First-principles data

Calculations on H at the grain boundary of a Σ13 (431)[-111] symmetric tilt bicrystal of bcc Mo (number of solute atoms per unit GB area = 0.99 nm⁻²) with DFT-r2SCAN (remark: this method missed its lab check) yield a segregation energy from its most stable site in bulk Mo (negative if bound) (most stable site) of -0.78 eV.